DFT results

According to DFT-LDA, SrLiNaGeS$_4$ [I$\bar{4}$] (remark: doubtful: the cell and its end members may not have kept one structure) has a mixing energy relative to Li$_2$SrGeS$_4$ and Na$_2$SrGeS$_4$ in the I$\bar{4}$2m structure of -7.094 meV atom⁻¹.

According to DFT (PBE), zinc blende GaP has a Voigt–Reuss–Hill shear modulus of 49.60 GPa, a Young's modulus (Voigt–Reuss–Hill average) of 121.9 GPa, a C$_{11}$ of 122.0 GPa, a C$_{12}$ of 51.44 GPa, a C$_{44}$ of 62.35 GPa and a Poisson's ratio (Voigt–Reuss–Hill average) of 0.229. Experimentally, it has a shear modulus of 56.5 GPa, a Young's modulus of 142 GPa, a C11 of 143.6 GPa (single crystal, Brillouin scattering), a C12 of 62.03 GPa, a C44 of 70.3 GPa (298 K) and a Poisson's ratio of 0.305 (298 K).

According to GFN1-xTB (tight binding), Al$_2$In$_2$P$_3$As [Cm] has a volume of 24 Å3/atom.

According to DFT (PBEsol), Si$_7$C [P$\bar{4}$3m] has an electronic DOS in a window of about ±0.4 eV centered on the Fermi energy of 0.098 states/eV per atom, a frequency of the highest optical mode at Γ in the computed cell of 601.7 cm⁻¹ and a mixing energy relative to C and Si in the Fd$\bar{3}$m structure of 166.5 meV atom⁻¹.

According to r2SCAN meta-GGA, a 2D sheet of PtMnSeS$_3$ (remark: doubtful) has a CBM depth below vacuum of 5.5 eV.

According to r2SCAN+rVV10, BiIn$_2$Ag$_3$O$_6$ [C2/m] has a volume of 16 Å3/atom.

At the PBE+D3(BJ) level, a (001)-oriented surface of CsBSe$_3$ [P2$_1$/c] (6.1 Å film) shows a CBM depth below vacuum of 2.8 eV.

According to rev-vdW-DF2, the neutral Se$_{i}$ defect in 2H-WSe$_2$ (under +0.5% of biaxial strain in the (0001) plane, 24-atom cell) has a max. displacement of host atoms of 0.334 Å.